{"compound": "wurtzite AlN alloyed with Zn and Si at 16.7% and 16.7% of the cation sites, respectively", "system": "(0001) film, εxx = εyy = -2%, single SQS cell (Al32Zn8Si8N48)", "method": "r2SCAN+rVV10", "density [g/cm^3]": 3.918, "effective frequency of polar phonons polarised perpendicular to c [cm-1]": 673, "effective polar phonon frequency along c [cm-1]": 629}
{"compound": "adsorbate-free Cu(100) surface", "system": "ordered monolayer of the amine C8H19N (R-NH2 → RNH2*, R = octyl), areal density 5.26 nm⁻², 2-molecule supercell", "method": "rev-vdW-DF2", "n(gauche) for the tail bonds [per cell]": 0, "average number of molecule–surface bonds [per molecule]": 1, "mean bonding distance between nitrogen in the molecule and copper in the surface [Å]": 2.17}
{"compound": "As-substituted 2H-MoSe2 (P63/mmc, 6.25% of the Se sublattice, 2.0×10²¹ dopants/cm³)", "system": "neutral dopants periodically arranged in the layered bulk, cell fixed to the undoped r2SCAN+rVV10 one, spin-orbit interaction omitted", "method": "TASK on r2SCAN+rVV10 geometries", "remark": "the same calculation in HSE06 missed its lab check", "optical mass m_opt of the pristine host in the rigid-band approximation (RBA) at equivalent hole doping [m0]": 1.01, "unscreened free-carrier plasma energy from rigid emptying of the undoped host's valence bands to the same hole concentration [eV]": 1.66}
{"compound": "surface reaction Al(C2H5)3I* + TiI3* → Al(C2H5)2I* + Ti(C2H5)I3* on the Al-terminated γ-TiAl(110) surface", "method": "harmonic transition-state theory on RPBE//rev-vdW-DF2", "remark": "may include the slab's own magnetism; the program warned about an electronic state; only an estimate, as no saddle converged", "log10 of the forward rate constant in s⁻¹ at 200 °C, per site at unit coverages": 3.7, "log10 of the forward rate constant in s⁻¹ at 300 °C, per site at unit coverages": 4.9, "log10 of the forward rate constant in s⁻¹ at 400 °C, per site at unit coverages": 5.8, "log10 of the reverse reaction rate per site in s⁻¹ at unit coverages and 300 °C": 6.3}
{"compound": "the gas-phase dissociation Ni(EtCp) → Ni + EtCp", "method": "B2GP-PLYP-D3(BJ)//ωB97X-D3(BJ)", "remark": "not checked against measurements", "bond dissociation energy (BDE) at 0 K [eV]": 2.78}
{"compound": "gas-phase dissociation Ni(vtms)(CO)2 → Ni(CO)2 + SiMe3(vinyl)", "system": "vtms: vinyltrimethylsilane", "method": "PBE0-D3(BJ)//ωB97X-D3(BJ)", "remark": "not checked against measurements", "bond dissociation energy (BDE) at 0 K [eV]": 1.57}
{"compound": "the reaction CH3CH2CH2CH3* → CH3CH2CH2CH2* + H* on Mo(110)", "method": "harmonic transition-state theory on optB88-vdW//rev-vdW-DF2", "remark": "the same calculation in rev-vdW-DF2 missed its lab check on barriers", "log₁₀ of the forward rate constant kf (s⁻¹) at 200 °C": 4.8, "log₁₀ of the forward rate constant kf (s⁻¹) at 300 °C": 6.1, "log₁₀ of the forward rate constant kf (s⁻¹) at 400 °C": 7.0, "log10 of the reverse reaction rate per site in s⁻¹ at unit coverages and 300 °C": 1.2, "base-10 logarithm of the reactive sticking coefficient at 300 °C": -4.7}
{"compound": "wurtzite GaN with Mg on 16.7% of the cation sites and Zr on 16.7% of the cation sites", "system": "stress-free, one quasi-random Ga32Mg8Zr8N48 cell, uniform polarization reversal through the layered hexagonal structure", "method": "DFT-LDA", "remark": "the same calculation in r2SCAN+rVV10 missed its lab check; real films switch at far lower fields", "intrinsic coercive field from max. dE/dP along the path, forward switching [MV/cm]": 20.7, "Ec (intrinsic, max. path slope, backward) [MV/cm]": 21.4}
{"compound": "4H-SiC(0001), with one H on each top Si atom", "system": "etch step (*C)3SiH + H2O(g) → (*C)3Si(OH) + H2(g) (H2O replacing H), 0.98 nm² cell", "method": "transition-state theory on RPBE//r2SCAN+rVV10", "remark": "r2SCAN+rVV10 missed its lab check on barriers; on the hexagonally stacked one of this polytype's two terraces", "log10 of the reaction rate per free site in s⁻¹ from the gas phase at 1 Torr and 25 °C": -31.2, "log10 of the reaction rate per free site in s⁻¹ from the gas phase at 1 Torr and 250 °C": -16.9, "log10 of the reaction rate per free site in s⁻¹ from the gas phase at 1 Torr and 600 °C": -9.1}
{"compound": "formation of Si(OH)2(AsH2)(SiH3) and H2 from H2O and SiH(OH)(AsH2)(SiH3) in aqueous solution", "system": "in pure water, 1 M undissociated molecules, continuum solvation only", "method": "ωB97M-V/C-PCM//B3LYP-D4", "remark": "checked against only a few measurements", "free-energy change ΔG from reactants to products at 25 °C [kJ/mol]": -86.3}
{"compound": "reaction 2 MoOCl4(g) + 7/6 Si3H8(g) → MoSi2(s) + MoO2Cl2(g) + 3/2 SiCl4(g) + 14/3 H2(g)", "method": "ωB97M-V with measured sublimation enthalpies and rev-vdW-DF2's formation energy of the solid", "remark": "this method missed its lab check", "enthalpy change of the reaction at 298 K [eV]": -8.24}
{"compound": "CoSi2", "space_group": "Fm-3m", "system": "fluorite-type structure, in shear on (001) along [110], other stresses relaxed", "method": "r2SCAN meta-GGA", "remark": "the structure may change to another form before the highest stress; past the first instability in r2SCAN", "Cauchy shear stress at 31.5% shear strain [GPa]": 26.7, "Cauchy shear stress at 35% shear strain [GPa]": 28.7, "Cauchy shear stress at 38.5% shear strain [GPa]": 29.3, "Cauchy shear stress at 40.2% shear strain [GPa]": 29.1, "Cauchy shear stress at 42% shear strain [GPa]": 18.8}
{"compound": "gas-phase reaction Mo(OMe)6 → MoH(OMe)5 + HCHO", "method": "CCSD(T)//PBE0-D3(BJ)", "remark": "not checked against measurements", "ΔH_rxn at 298 K [kJ/mol]": 163.9}
{"compound": "the gas-phase reaction InCp3 + H2O → InCp2(OH) + CpH", "method": "r2SCAN-D4//PBE0-D3(BJ)", "remark": "not checked against measurements; the saddle lies below the separated products; the barrier from the reactants' complex may be much higher", "enthalpy of activation at 298 K (one step, relative to separated reactants) [kJ/mol]": -0.8}
{"compound": "O at an interstitial site in amorphous In-Zn oxide (In:Zn = 1:2 at. ratio)", "system": "at a site where it rests at charge 0 as a peroxide ion, with O bonded to Zn at 2.00 Å, Zn at 2.07 Å, In at 2.24 Å, and O bonded to In at 2.19 Å, In at 2.51 Å, Fermi level at the conduction band minimum, against ½O2", "method": "r2SCAN meta-GGA", "remark": "a learned potential made the glass; not checked against measurements, and a related check on crystals missed; one site in one model", "defect formation energy, q = 0 [eV]": 0.43, "defect formation energy, q = -2 [eV]": -0.70}
{"compound": "In-Ga-O in the amorphous phase (In:Ga at. ratio 1:2)", "system": "Ga atom (with a share of the trapped electrons; neighbours O at 1.87, 1.88 and 1.92 Å; nearest metal In at 2.54 Å; 1.44 Å from the defect) at an O vacancy (charge 0; the missing O was bonded to 1 In and 2 Ga; nearest metals Ga at 1.4 Å, Ga at 2.0 Å, In at 2.1 Å, Ga at 3.4 Å and Ga at 3.4 Å)", "method": "LAK ΔSCF on r2SCAN geometries", "remark": "not checked against measurements; a learned potential made the glass", "Ga 2p binding energy relative to the average for gallium in the defect-free film [eV]": 0.03}
{"compound": "process CH2FO(g) + e⁻ → HCOF(g) + H⁺(g) + 2e⁻", "system": "parent molecule: fluoromethoxy radical", "method": "r2SCAN-D4//ωB97X-D3(BJ)", "remark": "not checked against measurements", "0 K thermochemical limit for the reaction [eV]": 14.21}
{"compound": "hydroxylated (101) face of α-cristobalite SiO2 with 4.9 OH nm⁻² present as single silanols", "system": "band of the Mo-Cl stretch of Cl bonded to Mo (mixed with the skeletal bend at Mo bonded to three Cl and two O; one mode per cell) at the reacting site after the step O-MoCl4* + H2O → O-MoCl3(OH)* + HCl (earlier: MoCl5 binds at O-H and loses Cl as HCl), 1.6 nm² surface cell", "method": "DFT (PBEsol)", "remark": "such values missed their lab check in r2SCAN+rVV10; the product may have lower forms; less sure, as it couples to atoms that were held", "harm. freq. [cm-1]": 422}
{"compound": "gas-phase protolysis RuCp2 + HCOOH → Ru(HCOO)Cp + CpH", "method": "transition-state theory with Eckart tunneling on ωB97M-V//ωB97X-D3(BJ)", "remark": "this method missed its lab check on rates", "common logarithm of the limiting high-pressure reaction probability per collision at 100 °C": -31.1, "common logarithm of the limiting high-pressure reaction probability per collision at 200 °C": -25.4, "common logarithm of the limiting high-pressure reaction probability per collision at 300 °C": -21.7, "common logarithm of the limiting high-pressure reaction probability per collision at 400 °C": -19.1}
{"compound": "amorphous WO3 with 4.1 OH/nm² (model of the native oxide on W)", "system": "reaction O-H* + MoO2Cl2 → O-MoO2Cl* + HCl, 1.46 nm² surface unit cell, gas-phase pressure of 10 Pa", "method": "transition-state theory on r2SCAN+rVV10", "remark": "not checked against measurements; one patch of a glass that a learned potential made; other bonds change too", "Arrhenius activation energy for desorption of the gaseous product at 250 °C [eV]": 0.38, "lg(A/s⁻¹), desorption of the gaseous product, T = 250 °C": 15.9, "log10 k_des (k_des in s⁻¹) for the gaseous product at 250 °C": 12.3}
{"compound": "gas-phase reaction WCl2(OH)4 → WCl(OH)4 + Cl", "method": "a collision-limit estimate on ωB97M-V//PBE0-D3(BJ)", "remark": "not checked against measurements", "upper bound on log10(k∞/s⁻¹) at 200 °C": -10.0, "upper bound on log10(k∞/s⁻¹) at 300 °C": -5.3, "upper bound on log10(k∞/s⁻¹) at 400 °C": -2.0}
{"compound": "low-density amorphous InGaZnO4 (4.75 g/cm³)", "system": "In atom (with a share of the trapped electrons; neighbours O at 2.07, 2.15, 2.19 and 2.30 Å; nearest metal In at 2.96 Å; 1.95 Å from the defect) at an O vacancy (charge 0; the missing O was bonded to 3 In; nearest metals In at 1.9 Å, In at 2.0 Å, In at 3.0 Å, Zn at 3.3 Å and In at 3.6 Å)", "method": "LAK ΔSCF on r2SCAN geometries", "remark": "not checked against measurements; a learned potential made the glass", "In 3d binding energy relative to the average for indium in the defect-free film [eV]": -0.67}
{"compound": "amorphous form of In2O3", "system": "In atom (with a share of the trapped electrons; neighbours O at 2.12, 2.15, 2.28, 2.28 and 2.44 Å; nearest metal In at 3.09 Å; 2.09 Å from the defect) at an O vacancy (charge 0; the missing O was bonded to 3 In; nearest metals In at 1.7 Å, In at 2.1 Å, In at 2.3 Å, In at 3.3 Å and In at 4.0 Å)", "method": "LAK on r2SCAN geometries", "remark": "such values missed their lab check, which had only other elements; a learned potential made the glass; the structure isn't a minimum in HSE06; it may ionize in a larger cell", "¹¹⁵In quadrupolar coupling constant C_Q [MHz]": -265, "asymmetry parameter η of the electric field gradient tensor": 0.84}
{"compound": "D022 Al3Nb(112) / 7.3 F atoms per nm² / D022 Al3Nb(112) junction", "system": "aligned leads with parallel close-packed rows, layers given bottom to top", "method": "r2SCAN meta-GGA", "remark": "this method missed its lab check; an idealized interface; the parted faces rebuild; a lower structure may exist", "work of separation for the easiest cleavage plane [J m⁻²]": 1.33}